K2NaZnF6 (I4/m), rubidium atom occupying a potassium lattice site, 1 out of 6 | LDA (remark: doubtful: it includes the strain energy of another functional's geometry) | substitution energy E_sub: -0.1 eV
CoFe₂Ni (R3m), (112̄0) facet, 6.2 Å slab | HISS | largest on-site spin moment: 3.356 μ_B
CZTSe (I4̄2m), Se-site Si (Si_Se), 1/16 substitution | vdW-DF-cx | computed HOMO-LUMO energy gap ΔEHL: 0.000 eV
K₂ScTe₈Y (P422) | PBEsol | average volume per atom: 32 Å3/atom
Al₂CuSe₄ (P4̄2m), Se-site P (P_Se), 1/16 substitution | PBEsol (remark: doubtful: a reported test of magnetic order or of stability may not show what is said of it) | substitution energy E_sub: 1.2 eV
Rh₄Sc₃Zn (R3̄m) | PBEsol | elastic stiffness constant C33: 255.5 GPa | elastic stiffness constant C44: 64.06 GPa | ν (Hill average): 0.321 | longitudinal acoustic velocity (polycrystalline average): 5.481 km s⁻¹ | polycrystalline transverse sound velocity: 2.815 km s⁻¹ | Debye temperature from elastic wave velocities: 378.1 K
Sc6PAs5 (C2/m), (010) surface, 17.1 Å film | HISS (remark: doubtful: it includes the strain energy of another functional's geometry) | surface formation energy: 1.5 J m⁻²
AgAu₄Pd₄, thin film exposing the (100) face, thickness ≈ 8 Å, indices referred to the ordered cell, Li substituted for the outermost Au | r²SCAN (remark: doubtful) | DOS within ~0.2 eV of EF: 0.568 states/eV per atom
F₆GaLiTl₂ (P3̄m1), (112̄0) facet, 11.7 Å slab | r²SCAN+SOC (remark: doubtful: it includes the strain energy of another functional's geometry) | surface formation energy: 0.1 J m⁻²
KS₂Yb, thin film exposing the (112̄0) face, around 8 Å in thickness | BEEF-vdW (remark: 4f levels left out) | computed electronic band gap: 2.3 eV
In₃MgPd₄ (I4/mmm), Mg-site Cd (Cd_Mg), 1/4 substitution | MACE-MPA-0 (machine-learned potential) | substitution energy E_sub: 0.8 eV
Ga₂Mg (P6₃/mmc), (0001) facet, 10.2 Å slab | optB86b-vdW | DOS within ~0.2 eV of EF: 0.374 states/eV per atom
Nb4WMo5 (P4/mmm), (110) surface, 6.8 Å film | r²SCAN+SOC | workfunction: 4.6 eV
GeS₄Se₄SiSn₂ (P1̄) | HSE06+D3 | density: 4.649 g cm⁻³ | mean nearest-neighbour distance: 2.442 angstrom | lattice parameter a: 7.125 angstrom | b-axis length: 7.144 angstrom | unit cell dimension c: 7.169 angstrom | average distance from Ge to its 6 nearest neighbors: 2.491 angstrom
Ca₃PdZn₈ (C2/m) | PBEsol (remark: doubtful: it relaxed to a cell whose proportions differ from the given one's by over 8%; without LO-TO splitting) | highest-frequency Γ mode without LO–TO splitting: 224 cm^-1
F₅KRb₄ (I4/mmm) | HISS+SOC | electron effective mass: 0.50 m_0
Cd4Hg2S3Se3 (Pmm2), Li substituting for Cd (site 4 of 4), 1 in 8 | r²SCAN | lattice parameter a: 4.228 angstrom | b-axis length: 4.249 angstrom | unit cell dimension c: 17.88 angstrom | doped-site bond distance d_avg, averaged over the 4 nearest neighbours: 2.450 angstrom | relative change in volume per atom: -1.921 %
A15 niobium-germanium (Pm3̄n) | LAK | DOS within ~0.4 eV of EF: 1.064 states/eV per atom
potassium hexafluorohafnate (P6̄2m) | PBEsol | bulk modulus: 57 GPa
Ge₄Mo₂Si₂W (Fmm2), Ge-site C (C_Ge) (next to 4 Ge, 2 Mo, 1 Si and 3 W), x_C = 25% | OFR2 | DOS within ~0.4 eV of EF: 0.378 states/eV per atom
B₁₂HfTa₈V (C2/m) | r²SCAN | density: 12.84 g cm⁻³ | mean nearest-neighbour distance: 2.084 angstrom | lattice parameter a: 6.267 angstrom | b-axis length: 6.584 angstrom | unit cell dimension c: 11.43 angstrom | β (conventional cell): 97.88 °
Cr₄TaTi (F4̄3m), Ti-site Zr (Zr_Ti), 1/4 substitution | LDA | DOS within ~0.4 eV of EF: 0.810 states/eV per atom
Pt₇Rh₂ (P3̄1m), (101̄0) facet, 16.5 Å slab | PET-MAD-S 1.6 (machine-learned potential) | surface formation energy: 2.2 J m⁻²
molybdenum tribromide (Pmmn), Br-site S (S_Br) (site 1 of 4), 1/24 substitution | rVV10 | net magnetic moment of the simulation cell (spin only): 1 μ_B | largest on-site spin moment: 1.771 μ_B